Computed values

Boltzmann equation in the hybrid HSE06 run on Ba3Al2ThO8 (P21) finished: mean width of the phonons, as a share of their frequency, at 600 K by the Boltzmann equation in HSE06 = 10.82 %
Boltzmann equation in the hybrid HSE06 run on AlVO3 (R3c, no. 161), temperature: 600 finished: mean width of the phonons, as a share of their frequency, at 600 K by the Boltzmann equation in HSE06 = 2.86 %, share of the lattice thermal conductivity that is tunnelling between modes at 600 K by the Boltzmann equation in HSE06 = 12.47 %
Boltzmann equation in the hybrid HSE06 run on TiVO3 (R-3, no. 148), temperature: 600 finished: mean width of the phonons, as a share of their frequency, at 600 K by the Boltzmann equation in HSE06 = 3.84 %, share of the lattice thermal conductivity that is tunnelling between modes at 600 K by the Boltzmann equation in HSE06 = 10.53 %